Simulation summary

Within r²SCAN+rVV10, MoI2Cl (Amm2) is found to have a net magnetic moment of 0.0 μB/atom.

Within HSE06, the thallium telluride TlTe (No. 140) is found to have a net magnetic moment of 0.0 μB/atom.

Sm₂Mg₅Ni₂Cd (P4/m) was studied in r2SCAN (remark: 4f moments left out), where its net magnetic moment equals 0.0 μB/atom.

EuIn<sub>2</sub> intermetallic (No. 187) was studied in PBE, where its net magnetic moment equals 2.4 μB/atom.

the lutetium tin niobium oxide LuSn<sub>2</sub>NbO<sub>6</sub> (No. 160) was studied in r2SCAN, where its net magnetic moment equals 0.0 μB/atom.

Within r2SCAN, Ti<sub>2</sub>RuZn intermetallic (No. 225) is found to have a net magnetic moment of 0.0 μB/atom.

As2TeSe2 (Cm) was studied in r²SCAN+D4, where its net magnetic moment equals 0.0 μB/atom.

Within r2SCAN, MgTi<sub>4</sub>Pd<sub>3</sub> intermetallic (No. 123) is found to have a net magnetic moment of 0.0 μB/atom.

Gd<sub>3</sub>Mg<sub>5</sub>Ag intermetallic (No. 189) was studied in PBE, where its net magnetic moment equals 2.6 μB/atom.

Within r2SCAN, HfMn<sub>6</sub>Ir<sub>6</sub> intermetallic (No. 65) is found to have a net magnetic moment of 0.0 μB/atom.

Within r2SCAN, the titanium zinc nitride Ti<sub>3</sub>ZnN (No. 221) is found to have a net magnetic moment of 0.0 μB/atom.

the cesium iron oxide Cs<sub>3</sub>FeO<sub>4</sub> (No. 32) was studied in r²SCAN+U (remark: the magnetic order is undecided), where its net magnetic moment equals 0.4 μB/atom.

Hf<sub>2</sub>Re<sub>3</sub>Fe intermetallic (No. 194) was studied in r2SCAN, where its net magnetic moment equals 0.0 μB/atom.

Within r2SCAN, Ge<sub>2</sub>SiTaW<sub>4</sub> (No. 140) is found to have a net magnetic moment of 0.0 μB/atom.

Within PBEsol, ordered Rb<sub>0.4</sub>Na<sub>0.6</sub>N<sub>3</sub> (No. 2) is found to have a net magnetic moment of 0.0 μB/atom.

ClK<sub>2</sub>O<sub>7</sub> (No. 63) was studied in r2SCAN (remark: the magnetic order is undecided), where its net magnetic moment equals 0.1 μB/atom.